Sc2InGaO6 (R3), Ge substituting for Ga, 1 in 4 / DFT-PBEsol / substitution energy 2.23 eV
CoPtGeSi (Pmn21), (100) surface, 3.5 Å film / MACE-MPA-0 (machine-learned potential) / surface energy 1.18 J/m²